First-principles data

[PET-OMAD-S (machine-learned potential)] LuCuGa in P63/mmc: volume = 17.5 Å³ per atom
[LDA] Rb3KH4 in Cmmm: formation energy = -0.18 eV per atom
[HISS] Pd7Ni in Fm-3m: volume = 14.6 Å³ per atom
[rVV10] W2SnSe3S2Te in Cm: volume = 23.9 Å³ per atom